N transport along the (10-11)/[1-210] symmetric tilt grain boundary in hexagonal close-packed Ti by RPBE (remark: the same calculation in r2SCAN missed its lab check) => Em of interstitial N along [1-210] 2.00 eV, Em of interstitial N along [10-1-2] 2.27 eV
nitrogen interfacial diffusion at the coincidence-lattice interface of Cu(111) against Si3N4(0001) in its β phase, matched at 9:1 surface cells, rotated by 0°, Si3N4 strained by -0.3% and -0.3% by RPBE (remark: the same calculation in r2SCAN missed its lab check; an idealized interface) => Em of interstitial N along [-101] 1.96 eV, Em of interstitial N along [1-21] 1.96 eV
N GB diffusion in fcc Rh (along the Σ3(112)[1-10] STGB) by DFT (PBEsol) (remark: the same calculation in r2SCAN missed its lab check) => Em of interstitial N along [1-10] 0.39 eV, Em of interstitial N along [11-1] 1.53 eV
N diffusion along the coincidence interface of Mo(110) with N-terminated TiN(111), matched at 14:13 surface cells, rotated by 0.8°, TiN strained by 0.2% and -2.7% by DFT (PBEsol) (remark: the same calculation in r2SCAN missed its lab check; an idealized interface) => Em of interstitial N along [-111] 2.12 eV, Em of interstitial N along [1-12] 2.12 eV